r2SCAN+U+rVV10 gives CuCON₂BF₄ [Cm] a D_calc of 2.16 g/cm³ and an energy relative to competing phases of 56 meV/atom. G0W0@r2SCAN predicts that ordered Hf₀.₅Zr₀.₅B₂ [P6/mmm] (remark: a lower bound) has an excited-electron lifetime at 2 eV from one-shot GW of 32.9 fs, an electron IMFP at 2 eV (G0W0) of 25.6 nm, a G0W0 quasiparticle lifetime of holes 2 eV below the Fermi level of 32.9 fs and an inelastic scattering length of holes at 2 eV in the G0W0 approximation of 22.2 nm.